Calculated properties

The (010) surface of CdBeS2 (space group Pna21) was studied in r2SCAN+rVV10, where its E_surf equals 0.6 J/m². the (112) Be2GaPN4 surface (space group I-4, No. 82) was studied in DFT (r2SCAN) (remark: may be polar), where its E_surf equals 2.7 J/m². the (111) Sr4GeTe2 surface (space group Cc, No. 9) was studied in r2SCAN+rVV10 (remark: perhaps lowered by a distortion), where its E_surf equals 0.7 J/m². Within r2SCAN+rVV10, the (051) Sr2CaF6 surface (space group Immm, No. 71) is found to have an E_surf of 0.6 J/m². the (112) Li7BiS2 surface (space group I41md, No. 109) was studied in r2SCAN+rVV10, where its E_surf equals 0.6 J/m². Within DFT (r2SCAN), the (10-10) NiCu2Be3 surface (space group P-3m1, No. 164) (spin polarization neglected) is found to have an E_surf of 2.2 J/m². The (0001) facet of Al2O3 (aluminium oxide) (space group P-3m1, No. 164) was studied in r2SCAN+rVV10, where its E_surf equals 0.2 J/m². Measurements on Al2O3 (phase not stated) find a mean surface energy of 0.905 J/m² (face). Within DFT (r2SCAN), the (112) MgRhSn2 surface (space group Cmcm, No. 63) is found to have an E_surf of 0.8 J/m². The (301) surface of CuZnPS4 (space group I-4) was studied in DFT (r2SCAN), where its E_surf equals 0.3 J/m². Within DFT (r2SCAN), the (001) PdIn14Ge6S28 surface (space group P-1, No. 2) is found to have an E_surf of 0.2 J/m². the (001) Li2Nd2Ge3 surface (space group Cmcm, No. 63) was studied in DFT (r2SCAN), where its E_surf equals 0.9 J/m². Within DFT (r2SCAN), the (111) surface of RbBa2Pt8 (space group Cm) is found to have an E_surf of 1.0 J/m².